At the SOGGA11 level, RhIr3Y2 (space group R-3m) shows a formation energy of -0.84 eV/atom. At the PBEsol+SOC level, the (110) face of Al5Ni2CoRu2 (space group P4/mmm) (4.2 Å film) shows a largest spin moment on one atom of 0.420 μB and a largest orbital moment on one atom, in size of 0.029 μB. According to WC, Cd4SeSPo2 (space group I-4) has an elastic Debye temperature of 143.7 K. According to SOGGA, the (11-20) surface of NaBeP (space group P63/mmc) (3.7 Å film) has an ionization potential of 4.22 eV. According to r2SCAN+rVV10, a Ni atom occupying a Cu lattice site (Ni(Cu)) (site 2 of 3) in InCu2ScO4 (space group C2/m) (1 in 8) has a net spin moment of the cell of 1 μB and a largest spin moment on one atom of 0.963 μB. According to rev-vdW-DF2, GaAlSiO5 (space group Cmc2_1) has a hole mass (harmonic mean over directions) of 1.996 m_e. At the DFT (LDA) level, CoSr3C3P3 (space group P6_3/m) (remark: doubtful: it includes the strain energy of another functional's geometry) shows a formation energy of -0.18 eV/atom. At the DFT-HSE06 level, the (100) surface of V10Mn (space group C2/m) (6.9 Å film) (remark: doubtful: it includes the strain energy of another functional's geometry) shows a surface energy of 2.98 J/m2. According to DFT-r2SCAN, a Ti atom occupying a Ta lattice site (Ti(Ta)) in Ta2LaBa3O9 (space group P-3m1) (1 in 6) has a lattice constant a of 5.963 Å, a lattice constant c of 7.536 Å, a mean distance from the doped site to its 6 nearest neighbours of 2.048 Å and a change in volume per atom of -0.416 %. At the vdW-DF2 level, As substituting for Te (next to 3 Ba, 2 Ca and 1 Sr) in Ba2SrCaTe4 (space group P2/m) (6.25% As) shows a net spin moment of the cell of 0.915 μB and a largest spin moment on one atom of 0.566 μB. At the PET-OMat-S (machine-learned potential) level, an Ag atom occupying a Pt lattice site (Ag(Pt)) (6-fold site) in Pt2RbS3 (space group R-3m) (1 in 8) shows a substitution energy of 2.17 eV. According to MS-PBEl, a Ga atom occupying a Ge lattice site (Ga(Ge)) in Ir2Ti3Ge3 (space group P-62m) (1 in 9) has a density of states within about 0.4 eV of the Fermi level of 0.598 states/eV per atom. According to DFT-HSE06, a freestanding sheet of TaInOBr4 (space group C2) (1 layer) has an ionization potential of 6.62 eV. At the r2SCAN+SOC level, MoIrAl (space group Imma) shows a volume of 14.7 Å³/atom. According to DFT-r2SCAN, neutral He at an interstitial site (He(i)) in CuNi6Ge (space group P-6m2) (24-atom cell) has a density of states within about 0.4 eV of the Fermi level of 0.877 states/eV per atom, a spin polarisation near the Fermi level of -47.01 %, a net spin moment of the cell of 6.147 μB and a largest spin moment on one atom of 0.387 μB. At the PET-MAD-S 1.6 (machine-learned potential) level, a neutral Se-on-S antisite in Rb2As2SSe3 (space group P1) (32-atom cell, from the pure elements) shows a formation energy of 0.15 eV. At the DFT (LDA) level, LaNaSe2 (space group R-3m) shows a volume of 26.6 Å³/atom. At the DFT-r2SCAN level, the (10-11) surface of La3Y2 (space group R-3m) (9.3 Å film) shows a mean distance to the nearest neighbour of 3.490 Å, a distance between the film's outermost nuclei of 8.479 Å and a shortest distance between two atoms of 3.433 Å. At the r2SCAN+rVV10 level, an In atom occupying a Ge lattice site (In(Ge)) (site 2 of 3) in Ge5Te6 (space group C2/m) (1 in 15) shows a density of states within about 0.4 eV of the Fermi level of 0.410 states/eV per atom. At the optB88-vdW level, Hf3NbC2Si2 (space group P3m1) shows a density of states within about 0.4 eV of the Fermi level of 0.414 states/eV per atom. According to DFT-r2SCAN, an As atom occupying an O lattice site (As(O)) (next to 1 Sn and 2 Ti) in TiSn2O4 (space group P4_2/mbc) (1 in 16) has a lattice constant c of 6.028 Å, a mean distance from the doped site to its 3 nearest neighbours of 2.639 Å and a change in volume per atom of 4.449 %. According to DFT-r2SCAN, a neutral Pt monovacancy (V(Pt)) in PtY4Se2S (space group P2/m) (32-atom cell, from the pure elements) has a formation energy of 2.88 eV. According to DFT-r2SCAN, a neutral Sc-on-Ge antisite defect (Sc(Ge)) in InSc4GeC2 (space group P-6m2) (32-atom cell, from the pure elements) (remark: doubtful) has a formation energy of 1.76 eV. According to MS1, a neutral Se monovacancy (V(Se)) (6-fold site) in YCa6Se8 (space group Fm-3m) (30-atom cell, from the pure elements) (remark: doubtful: it includes the strain energy of another functional's geometry) has a formation energy of 1.50 eV.